DFT results

## MoAl5 (space group No. 167), point defect Mo(i)
LAK + defect scattering theory results
remark: not checked against measurements; a host atom left its site as it relaxed; may depend on the cell's size
direction-averaged residual resistivity per atomic percent in the dilute limit: 57.9 μΩ cm per at.%

## AlHf (space group No. 63), point defect Va(Al)
RPBE + defect scattering theory results
remark: not checked against measurements
direction-averaged residual resistivity per atomic percent in the dilute limit: 28.8 μΩ cm per at.%